N_O in a-InGaZnO4 (cooling rate 270 K/ps), threefold O site in the pristine host, with Ga at 1.82 Å and In at 2.13 and 2.18 Å | HISS (remark: a learned potential made the glass; not checked against measurements, and a related check on crystals missed; a single hole may be bound too weakly; one site in one model) | (+1/0) donor level below the conduction band: 1.50 eV | (0/-1) acceptor level below the conduction band: 0.63 eV | (+1/0) donor level above the valence band: 1.68 eV | (0/-1) acceptor level above the valence band: 2.55 eV